First-principles data

Formula, Space group, System, Theory, Result
KBiTe2, R-3m, "(11-20) surface plane, 4.5 Å thick", DFT-PBEsol, surface energy per unit area 0.24 J/m2
Zr8Au, I4/mmm, "(100) surface plane, 19.1 Å thick", DFT-HSE06, calculated band gap 0.00 eV
RuRh, P-3m1, -, rSCAN, density of states within about 0.4 eV of the Fermi energy 1.171 states/eV per atom
Ti5Pt3, P6_3/mcm, "neutral vacancy on the Ti sublattice (8-fold site), 32-atom supercell", HSEsol, density of states within about 0.4 eV of the Fermi energy 0.587 states/eV per atom